r²SCAN run on W₃CoB₃ [#63] finished: net moment = 0.00 μB/atom